Simulation summary

Calculations on the (110) face of K2InBi in Pbcm, No. 57 with r2SCAN (remark: on (110), O next to K, H to Bi) yield a r2SCAN energy of H2O fragments coadsorbed on neighboring sites of -0.55 eV.